Calculated properties

## gold adatom on free-standing single-layer 1T-SnSe₂
r2SCAN+rVV10 results
remark: depends on the cell's size; such values missed their lab check
transition level above valence band (0/-1): 1.19 eV
transition level below conduction band (0/-1): -0.08 eV
transition level relative to the vacuum level (0/-1): -5.15 eV

## the fourth transition state in the aqueous cleavage of the Si-O bond of SiF3-OAs(OH)2 (a cluster model of arsenic-doped oxide) by water (helped by H3PO4), 3 further explicit waters, etchant at 1 mol/L, associative path; at this point: Si-O breaks
ωB97M-V/SMD//B3LYP-D4 results
Si-O Wiberg bond order (bond to the leaving group): 0.17
intrinsic atomic orbital charge on the central Si: 2.07 e
intrinsic atomic orbital charge on the leaving O: -0.80 e

## tetragonal BaTiO₃(001) thin film (space group P4mm) with rhodium (001) top and bottom electrodes shorted together, 17 cation planes thick, ending in TiO2, fcc Rh strained to fit the film, abrupt single-domain model
PBEsol on r2SCAN+rVV10 geometries results
remark: the same calculation in r2SCAN+rVV10 missed its lab check; carriers spilled into the film in r2SCAN+rVV10, so barriers and fields reflect a pinned band edge, not the interface; includes any change in the interface's bonding
change in the electron barrier on polarization switching (pointing away from the electrode minus toward it): 0.54 eV

## loss of one Cl atom from adsorbed AlHCl to the Ru(0001) surface, leaving AlH* and Cl*
harmonic transition-state theory on optB88-vdW//rev-vdW-DF2 results
remark: the same calculation in rev-vdW-DF2 missed its lab check on barriers
log10 of the forward rate constant in s⁻¹ (200 °C): 4.8
log10 of the forward rate constant in s⁻¹ (300 °C): 6.0
log10 of the forward rate constant in s⁻¹ (400 °C): 6.9
log10 of the backward rate constant in s⁻¹ (300 °C, per site at unit coverages): 9.5

## the aqueous cleavage of the Si-O bond of Si(OSiH3)2F-OSiH3 (a cluster model of SiO2) by water (helped by HF), 3 further explicit waters, etchant at 1 mol/L, associative path
ωB97M-V/SMD//B3LYP-D4 results
remark: this method missed its lab check; the change with temperature is unreliable
Gibbs energy barrier at 80 °C (largest rise from the reactants or any minimum reached first): 82.2 kJ/mol
log10 of the Eyring rate per bond in s⁻¹ (80 °C, 1 mol/L of etchant): 0.7

## Cu(111) (clean surface), surface Cu atom (bonded to 9 Cu, and to Cl of the adsorbate; 0.1 Å above the adsorbate-free surface's top heavy atom; one of 4 alike) beside reacted Al2Cl6 (split into Al2Cl5 (on Cu) and Cl (on Cu)), θ = 1.14 nm⁻²
r2SCAN ΔSCF on r2SCAN+rVV10 geometries results
remark: its lab check passed, but had no case like this; other products may be lower
core-level Cu 2p3/2 binding energy (from the Fermi level, calibrated to one measured line): 932.56 eV
core-level Cu 2p3/2 binding-energy shift (relative to the substrate's own line): -0.24 eV
initial-state part of the Cu 2p3/2 shift (relative to the substrate's own line): -0.37 eV
final-state (screening) part of the Cu 2p3/2 shift (relative to the substrate's own line): 0.13 eV

## an isolated pair of neutral Ni and Rb atoms, lowest electronic state found, classical scattering by the repulsive part of the potential, by centre-of-mass energy
scalar-relativistic MP2 results
remark: not checked against measurements; less sure, as one determinant describes the pair poorly; far from CCSD(T), as second order isn't enough
momentum-transfer cross section (at 100 eV): 3.66 Å²
momentum-transfer cross section (at 300 eV): 2.35 Å²
momentum-transfer cross section (at 1000 eV): 1.34 Å²
momentum-transfer cross section (at 3000 eV): 0.692 Å²

## dissociative electron attachment to gas-phase In(CF₃) giving In⁻ + CF₃
CCSD(T)//ωB97X-D3(BJ) results
remark: not checked against measurements; an atom's spin-orbit lowering may be too small
thermochemical threshold energy at 0 K: 2.17 eV

## monoclinic Al₇ScN₈ in #8, Re_{Sc} center, atomically ordered alloy
DD-RSH-CAM results
zero phonon line (hole capture at charge +1): 3.13 eV
relaxation energy (hole capture at charge +1): 0.74 eV
mean phonon energy (hole capture at charge +1): 80 meV
lower bound on the Huang Rhys factor (hole capture at charge +1): 9.3
classical barrier to nonradiative capture (hole capture at charge +1): 1.94 eV
emission peak if radiative (hole capture at charge +1): 2.39 eV

## Ti(NH₂)(HI)* → Ti(NH₂)* + HI* on N/Ti-terminated TiN(100)
rev-vdW-DF2 results
Ti-I distance in the transition state (breaking bond): 4.02 Å
magnitude of the transition state's imaginary frequency (rigid slab): 39 cm-1
net Bader charge on the adsorbate in the transition state: 0.12 e
zero-point correction to the forward barrier: 0.01 eV

## polar orthorhombic (Pca21) HfO2 with Be on 9.38% of the cation sites and compensating vacancies on 4.69% of the O sites, stress-free, one quasi-random Hf29Be3O61 cell
r2SCAN results
remark: not checked against measurements; the polar phase is strongly distorted; a more distorted form of the stress-free polar phase is lower
Hill bulk modulus: 190 GPa
Hill shear modulus: 86 GPa

## wurtzite GaN with 8.33% Mg and 8.33% Hf on the cation sublattice, (0001) film, biaxial strain ε = +2%, one quasi-random cation arrangement in a Ga₄₀Mg₄Hf₄N₄₈ cell
r2SCAN+rVV10 results
remark: not checked against measurements
electromechanical coupling kt²: 7.4 %

## β-Si₃N₄(0001) (NH₂: 6.0 nm⁻², NH: 6.0 nm⁻²), band of the Si-N stretch of NH2 bonded to Si (mixed with the motion of the slab's own bonds; one mode per cell) at the reacting site before the step N-H* + SiH2I2 → N-SiH2I* + HI, simulation cell of 1.5 nm²
r2SCAN+rVV10 results
remark: such values missed their lab check in r2SCAN+rVV10
harmonic wavenumber: 839 cm-1
harmonic wavenumber with D in place of H: 798 cm-1

## cubic LuAl₂ in #227, Al–vacancy pair on the Lu sublattice
RPBE results
remark: not checked against measurements
binding energy (positive if they attract) (Lu vacancy and Al on Lu's site): -0.08 eV

## the reaction NiCp2* → Ni(cyclo[CCHCHCHCH])(Cp)* + H* on Ni/Si-terminated NiSi(111) precovered with 1.3 (Cp) per nm², 1.54 nm² cell
RPBE//rev-vdW-DF2 results
remark: any barrier to entering the layer is left out
energy of the transition state relative to the gas-phase reactant: 0.62 eV

## reaction Al(CH3CH(CH2)CH3)2* + TiCpCl3* → Al(CH3CH(CH2)CH3)2Cl* + TiCpCl2* on Al-terminated Al3Ti(110)
rev-vdW-DF2 results
remark: the program warned about an electronic state
Ti-Cl distance in the transition state (breaking bond): 3.23 Å
Al-Cl distance in the transition state (forming bond): 3.09 Å
magnitude of the transition state's imaginary frequency (rigid slab): 65 cm-1
net Bader charge on the adsorbate in the transition state: -1.43 e
zero-point correction to the forward barrier: 0.00 eV

## LaLuO₃ (perovskite), film orientation: (001), biaxial strain: +1%, SG: P21/m, axes: pseudocubic, a ≤ b
r2SCAN+rVV10 results
remark: this method missed its lab check; r2SCAN+rVV10 missed a lab check of how strain shifts anatase's soft mode
soft-mode frequency along a: 128 cm-1
soft-mode frequency along b: 89 cm-1
soft-mode frequency along c: 128 cm-1
soft-mode share of the ionic permittivity along a: 0.19
soft-mode share of the ionic permittivity along b: 0.35
soft-mode share of the ionic permittivity along c: 0.21

## O atom transfer from adsorbed OSiO to the Si-terminated NiSi₂(111) surface, leaving SiO*
r2SCAN+rVV10//rev-vdW-DF2 results
remark: the same calculation in rev-vdW-DF2 missed its lab check
activation barrier from the adsorbed reactant: 2.28 eV

## gas-phase bond fission of MgCl(NCO) yielding Mg(NCO) + Cl
B2GP-PLYP-D3(BJ)//ωB97X-D3(BJ) results
remark: not checked against measurements
bond dissociation energy at 0 K: 4.68 eV

## Al substituted for Si at the (113) twin boundary in TiSi₂ (C54 structure), areal solute density 1.4 atoms/nm², lattice parameters ordered a < b < c
PBEsol results
remark: not checked against measurements
segregation energy from the same sort of site in bulk TiSi2 (negative if bound) (most stable site): -0.71 eV

## H atom transfer from adsorbed SiH₂I₂ to the Si-terminated TaSi₂(101̄2) surface, leaving SiHI₂*
optB88-vdW//rev-vdW-DF2 results
remark: the same calculation in rev-vdW-DF2 missed its lab check; it probably has a faster way to split; no saddle was found on the path
energy of the proposed path's top above the adsorbed reactant: 0.16 eV
energy of the proposed path's top relative to the gas-phase reactant: -0.99 eV

## MoBr₄ on B/Mo(110) at an B precoverage of 23.2 atoms/nm², A = 1.12 nm²
rev-vdW-DF2 results
longest Mo-Br bond length within the adsorbate: 2.38 Å

## a free-standing (100) film of 6 cation layers cut from polar orthorhombic (Pca21) Hf0.5Zr0.5O2, polar axis c, Hf and Zr in alternate planes, 1×2 cell, bare, doped with 1 Sr for Hf and 1 O vacancy per 51 Å² cell, dopants in the middle layers
r2SCAN on r2SCAN+rVV10 geometries results
remark: not checked against measurements; its sign can depend on which middle layer the dopants took
change on doping in the vacuum-level step (face with the higher vacuum level before doping minus face with the lower vacuum level before doping): -0.61 eV

## the aqueous equilibrium [Cu(H2O)4]⁺ + C2H3N4⁻ ⇌ [Cu(C2H4N4)(OH)] + 3 H2O, ligand, in any protonation state: 3-amino-1,2,4-triazole
PBE0-D3(BJ)/SMD//B3LYP-D4 with 12 explicit outer waters results
remark: the same calculation in ωB97M-V/SMD missed its lab check; the method's mean absolute error on like measurements is 2.2 log units
log10 of the binding constant at 25 °C: 10.9

## gas-phase dissociative electron attachment e⁻ + Ni(EtCp) → Ni + EtCp⁻
r2SCAN-D4//ωB97X-D3(BJ) results
remark: not checked against measurements; an electronic state is unsure
thermochemical threshold energy at 0 K: 1.07 eV

## dissociative electron attachment to gas-phase WHCl₂ yielding Cl⁻ and WHCl
CCSD(T)//ωB97X-D3(BJ) results
remark: not checked against measurements
thermochemical threshold energy at 0 K: 0.95 eV

## adsorbate-free monoclinic HfO₂(001) surface, ordered monolayer of the thiol C6H6S (R-SH → RS* + H*, R = phenyl, H* on a surface anion)
rev-vdW-DF2 results
remark: this kind of calculation missed its lab check; at one density or more, includes a rearrangement of the surface
packing density with the lowest energy per molecule (out of 2.53 and 3.79): 2.53 molecules/nm²

## the reaction Al(CH3CH(CH2)CH3)2(CH3)* → Al(CH3CH(CH2)CH3)(CH3)* + CH3CH(CH2)CH3* on Al-terminated Al3Ta(110)
harmonic transition-state theory on rev-vdW-DF2 results
remark: this method missed its lab check on barriers; the saddle has no imaginary mode on a rigid slab; the path may not begin at the reactant's pose
log10 of the backward rate constant in s⁻¹ (300 °C, per site at unit coverages): 9.7
log10 of the reaction probability per collision from the gas (300 °C): 0.0

## O at an interstitial site in amorphous Ga-Zn oxide (Ga:Zn = 2:1 at. ratio), site hosting a peroxo group at defect charge 0, one O having Ga neighbors at 1.86 and 1.92 Å, its partner Ga at 2.04 Å and Zn at 2.11 Å
HSE06 results
remark: a learned potential made the glass; not checked against measurements, and a related check on crystals missed; a single hole may be bound too weakly; one site in one model; a lower form of another sort isn't counted
transition level below conduction band (0/-1): 1.49 eV
transition level below conduction band (-1/-2): 2.09 eV
transition level above valence band (0/-1): 1.25 eV
transition level above valence band (-1/-2): 0.65 eV

## Ir(111) (clean surface), S atom (in F3S; bonded to 3 F, and to 3 Ir of the surface) of reacted SF4 (split into F3S (on Ir) and F (on Ir)), θ = 0.98 nm⁻²
PBEsol ΔSCF on r2SCAN+rVV10 geometries results
remark: not checked against measurements; other products may be lower
core-level S 2p3/2 binding-energy shift (relative to S bonded to 4 F in gaseous SF4, after adding the adsorbate-free surface's work function): -5.37 eV

## the gas-phase silylation ScBr3 + Si2H6 → Sc(SiH3)Br2 + SiH3Br
transition-state theory with Eckart tunneling on ωB97M-V//ωB97X-D3(BJ) results
remark: not checked against measurements
log10 of the reaction probability per collision (100 °C, high-pressure limit): -18.8
log10 of the reaction probability per collision (200 °C, high-pressure limit): -15.9
log10 of the reaction probability per collision (300 °C, high-pressure limit): -14.0
log10 of the reaction probability per collision (400 °C, high-pressure limit): -12.6

## the aqueous cleavage of the Ge-Ge bond of GeH2(OH)-GeH3 (a cluster model of germanium) by F⁻, 3 further explicit waters, etchant at 1 mol/L, a second alternative to the lowest path found, associative path
LC-ωPBE-D3(BJ)/SMD//B3LYP-D4 results
remark: this method missed its lab check; rough, as a constrained structure stands in for a saddle; ωB97M-V's barriers for Ge and SiGe are far above those from measured etch rates
Gibbs energy barrier at 25 °C (largest rise from the reactants or any minimum reached first): 141.8 kJ/mol